{"formula": "PbVO(P₂O₇)", "sg": "P2₁2₁2₁", "case": "(100)-oriented surface", "xc": "r2SCAN+U", "H₂O adsorption energy at a metal or metalloid cation site [eV]": -0.82, "CO adsorption energy at a metal or metalloid cation site [eV]": -0.20, "CO adsorption energy minus H₂O adsorption energy on a metal/metalloid cation [eV]": 0.62}
{"formula": "(111)-oriented Co₂Te₃O₈ surface", "sg": "C2/c", "xc": "r2SCAN+U", "H₂O adsorption energy at a metal or metalloid cation site [eV]": -0.91, "NH₃ adsorption energy at a metal or metalloid cation site [eV]": -1.15, "H₂O adsorption energy minus NH₃ adsorption energy on a metal/metalloid cation [eV]": 0.24}
{"formula": "(100)-oriented Na₃CoO₃ surface", "sg": "P1̄", "xc": "r2SCAN+U", "remark": "with the H2O split", "H₂O adsorption energy at a metal or metalloid cation site [eV]": -1.50, "H₂O adsorption energy minus NH₃ adsorption energy on a metal/metalloid cation [eV]": -0.72}
{"formula": "BiCoO3", "sg": "Pnma", "case": "(100) surface, on: cation", "xc": "r2SCAN+U", "remark": "with the H2O split", "H₂O adsorption energy at a metal or metalloid cation site [eV]": -1.09, "H₂O adsorption energy minus NH₃ adsorption energy on a metal/metalloid cation [eV]": -0.23}
{"formula": "(201̄)-oriented α-CoV₂O₆ surface", "sg": "C2/m", "case": "on: cation", "xc": "r2SCAN+U", "H₂O adsorption energy at a metal or metalloid cation site [eV]": -1.22, "NH₃ adsorption energy at a metal or metalloid cation site [eV]": -1.46, "H₂O adsorption energy minus NH₃ adsorption energy on a metal/metalloid cation [eV]": 0.24}
{"formula": "(101)-oriented alpha-TeO₂ surface", "sg": "P4₁2₁2", "xc": "r2SCAN meta-GGA", "H₂O adsorption energy at a metal or metalloid cation site [eV]": -0.73, "NH₃ adsorption energy at a metal or metalloid cation site [eV]": -0.76, "H₂O adsorption energy minus NH₃ adsorption energy on a metal/metalloid cation [eV]": 0.03}
{"formula": "AlTaO4", "sg": "C2/m", "case": "(001) surface", "xc": "r2SCAN meta-GGA", "remark": "with the H2O split", "H₂O adsorption energy at a metal or metalloid cation site [eV]": -1.21, "H₂O adsorption energy minus NH₃ adsorption energy on a metal/metalloid cation [eV]": -0.07}
{"formula": "(101̄)-oriented Li₄AlSbO₆ surface", "sg": "C2", "xc": "r2SCAN meta-GGA", "H₂O adsorption energy at a metal or metalloid cation site [eV]": -0.63, "CO adsorption energy at a metal or metalloid cation site [eV]": -0.23, "CO adsorption energy minus H₂O adsorption energy on a metal/metalloid cation [eV]": 0.40}
{"formula": "CaV2O4", "sg": "Fddd", "case": "(001) surface", "xc": "r2SCAN+U", "remark": "with the H2O split", "H₂O adsorption energy at a metal or metalloid cation site [eV]": -0.96, "H₂O adsorption energy minus NH₃ adsorption energy on a metal/metalloid cation [eV]": -0.09}
{"formula": "(001)-oriented Li₄CoSbO₆ surface", "sg": "C2", "case": "on: cation", "xc": "r2SCAN+U", "H₂O adsorption energy at a metal or metalloid cation site [eV]": -1.10, "NH₃ adsorption energy at a metal or metalloid cation site [eV]": -0.68}
{"formula": "(110)-oriented pyrochlore Mn₂In₂O₇ surface", "case": "on: cation", "xc": "r2SCAN meta-GGA", "remark": "with the H2O split", "H₂O adsorption energy at a metal or metalloid cation site [eV]": -2.57, "H₂O adsorption energy minus NH₃ adsorption energy on a metal/metalloid cation [eV]": -1.57}
{"formula": "FeTi2O5", "sg": "Cmcm", "case": "(110) surface, on: cation, u: Fe 0 Ti 0", "xc": "r2SCAN+U with 0 eV on Fe and 0 eV on Ti", "remark": "with the H2O split", "H₂O adsorption energy at a metal or metalloid cation site [eV]": -1.01, "H₂O adsorption energy minus NH₃ adsorption energy on a metal/metalloid cation [eV]": 0.08}
{"formula": "(131)-oriented Bi₂TeO₆ surface", "sg": "Cmce", "xc": "r2SCAN meta-GGA", "remark": "with the H2O split", "H₂O adsorption energy at a metal or metalloid cation site [eV]": -2.24}
{"formula": "Mg8V5O16", "sg": "P1", "case": "(112) surface", "xc": "r2SCAN+U", "remark": "with the H2O split", "H₂O adsorption energy at a metal or metalloid cation site [eV]": -0.95, "CO adsorption energy minus H₂O adsorption energy on a metal/metalloid cation [eV]": 0.20}
{"formula": "MgTa2O4", "sg": "Pnnm", "case": "(010) surface, on: cation", "xc": "r2SCAN meta-GGA", "H₂O adsorption energy at a metal or metalloid cation site [eV]": -1.26, "NH₃ adsorption energy at a metal or metalloid cation site [eV]": -1.41, "H₂O adsorption energy minus NH₃ adsorption energy on a metal/metalloid cation [eV]": 0.15}
{"formula": "(0001)-oriented MgZnNiTi₃O₉ surface", "sg": "P3", "xc": "r2SCAN+U", "H₂O adsorption energy at a metal or metalloid cation site [eV]": -0.83, "CO adsorption energy at a metal or metalloid cation site [eV]": -0.44, "CO adsorption energy minus H₂O adsorption energy on a metal/metalloid cation [eV]": 0.39}
{"formula": "(0001)-oriented BaNi₄O₈ surface", "sg": "R3̄m", "xc": "r2SCAN+U", "remark": "with the H2O split", "H₂O adsorption energy at a metal or metalloid cation site [eV]": -1.91}
{"formula": "stoiberite (Cu₅V₂O₁₀)", "case": "(001)-oriented surface", "xc": "r2SCAN+U", "H₂O adsorption energy at a metal or metalloid cation site [eV]": -0.62, "NH₃ adsorption energy at a metal or metalloid cation site [eV]": -1.03, "H₂O adsorption energy minus NH₃ adsorption energy on a metal/metalloid cation [eV]": 0.42}
{"formula": "(011̄2)-oriented alpha-Fe₂O₃ surface", "sg": "R3̄c", "xc": "r2SCAN+U", "remark": "with the H2O split", "H₂O adsorption energy at a metal or metalloid cation site [eV]": -1.10, "H₂O adsorption energy minus NH₃ adsorption energy on a metal/metalloid cation [eV]": 0.12}
{"formula": "(111)-oriented Sc₃RhO₆ surface", "sg": "Ia3̄", "case": "on: cation", "xc": "r2SCAN meta-GGA", "remark": "with the H2O split", "H₂O adsorption energy at a metal or metalloid cation site [eV]": -1.38, "CO adsorption energy minus H₂O adsorption energy on a metal/metalloid cation [eV]": -0.68}
{"formula": "(010)-oriented wolframite-type NiWO₄ surface", "xc": "r2SCAN+U", "H₂O adsorption energy at a metal or metalloid cation site [eV]": -1.00, "H₂O adsorption energy minus NH₃ adsorption energy on a metal/metalloid cation [eV]": 0.24}
{"formula": "ecandrewsite (ZnTiO₃)", "case": "(0001)-oriented surface", "xc": "r2SCAN+U", "H₂O adsorption energy at a metal or metalloid cation site [eV]": -0.82, "NH₃ adsorption energy at a metal or metalloid cation site [eV]": -1.10, "H₂O adsorption energy minus NH₃ adsorption energy on a metal/metalloid cation [eV]": 0.27}
{"formula": "(110)-oriented MgFeCrO₄ surface", "sg": "Imma", "xc": "r2SCAN+U", "H₂O adsorption energy at a metal or metalloid cation site [eV]": -0.54, "CO adsorption energy at a metal or metalloid cation site [eV]": -0.24, "CO adsorption energy minus H₂O adsorption energy on a metal/metalloid cation [eV]": 0.30}
{"formula": "Mn3V2O8", "sg": "Cmce", "case": "(110) surface", "xc": "r2SCAN+U", "H₂O adsorption energy at a metal or metalloid cation site [eV]": -1.20, "CO adsorption energy at a metal or metalloid cation site [eV]": -0.50, "CO adsorption energy minus H₂O adsorption energy on a metal/metalloid cation [eV]": 0.70}